{"compound": "SrTi3O7", "space_group": "P21/m", "method": "HSE06", "calculated direct band gap [eV]": 4.57, "crystallographic density Dx [g/cm^3]": 4.27, "energy relative to competing phases [meV/atom]": 4}
{"compound": "LiAg4F5", "space_group": "P3m1", "method": "HSE06", "calculated direct band gap [eV]": 0.65}
{"compound": "MgCdO2", "space_group": "Pna21", "method": "r2SCAN", "calculated direct band gap [eV]": 1.90}
{"compound": "Li4Sr3Si2N6", "space_group": "C2/m", "method": "HSE06", "calculated direct band gap [eV]": 3.23, "calculated energy gap including spin-orbit interaction [eV]": 3.21}
{"compound": "BaPtH6", "space_group": "R-3m", "method": "HSE06", "calculated direct band gap [eV]": 4.16}
{"compound": "wurtzite InN", "space_group": "P63mc", "method": "r2SCANh", "calculated direct band gap [eV]": 0.62, "calculated energy gap including spin-orbit interaction [eV]": 0.62, "crystallographic density Dx [g/cm^3]": 6.93, "energy relative to competing phases [meV/atom]": -91, "expt.": "band gap 0.7 eV (approximate), band gap 0.7 eV (wurtzite, 298 K, approximate), density 6810 kg/m³ (wurtzite, 300 K)"}
{"compound": "monoclinic NiP2", "method": "HSE06", "calculated direct band gap [eV]": 1.49, "crystallographic density Dx [g/cm^3]": 4.55, "energy relative to competing phases [meV/atom]": -101, "expt.": "optical gap 0.73 eV (298 K), density 4.576 g/cm³ (x-ray)"}
{"compound": "Mg2FePtO6", "space_group": "R3", "method": "HSE06", "calculated direct band gap [eV]": 1.36, "crystallographic density Dx [g/cm^3]": 6.38, "energy relative to competing phases [meV/atom]": 124}